Calculated properties

DFT-LDA predicts that Cs$_3$O$_2$Rb (R$\bar{3}$m) has a ΔE$_f$ of -1.14 eV/atom. DFT-LDA predicts that N$_4$Th$_3$Y (Pm$\bar{3}$m) has a ΔE$_f$ of -1.94 eV/atom. PET-OMat-S (machine-learned potential) predicts that AsInS$_4$ (P2/m) (remark: doubtful: it includes the strain energy of another functional's geometry) has a ΔE$_f$ of -0.04 eV/atom. SevenNet-l3i5 (machine-learned potential) predicts that 2H-CuGaO2 (P63/mmc) has a ΔE$_f$ of -1.33 eV/atom.